Calculated properties

Within HSE06, hydrogen interstitial migration in hafnium(IV) oxide (Pca2_1, No. 29) (path: the lowest for long-range travel along one line, charge +1) (remark: a rival form or path lies close; not checked against measurements) is found to have a minimum eigenvalue of ΔPij = Pij(saddle) − ⟨Pij(ground state)⟩, averaged over orientations, P being the elastic dipole tensor (positive for expansion) of -1.9 eV, an intermediate principal value of the saddle-point elastic dipole tensor relative to the orientation-averaged ground state (positive = expansive) of -1.7 eV and a max. principal value of the migration dipole tensor, transition state minus orientational average of the ground state (> 0 for expansion) of 5.3 eV.